Computed values

Within r2SCAN, an As dangling bond (backed by one As, one Ga and one In) near the interface of Al2O3 on As-terminated In0.5Ga0.5As(001) (1.4 Å into the In0.5Ga0.5As from interface 2, the lower As-terminated (001) face of In0.5Ga0.5As against Al2O3, total charge 0, reaction: among the atoms of As-Cl + H2O, a step that breaks As-Cl, Al-O, Al-O and O-H and forms As-O, O-H, O-Al, Al-Cl and Al-O) (remark: one path at one site in one model; an end point may not be fully relaxed; the path dips below its start; not checked against measurements) is found to have an IS energy vs. isolated neutral passivated site + H2O(g) of -0.69 eV. Within optB86b-vdW on r²SCAN geometries, Nb on Ni's site in NiSi2 [Fm-3m] (rich limits set by the pure elements or spontaneous vacancies, ignoring other compounds) (remark: not checked against measurements) is found to have a solution energy of Nb under Ni-rich conditions, relative to bulk Nb of 2.65 eV and a solution energy of Nb under Si-rich conditions, relative to bulk Nb of 1.66 eV.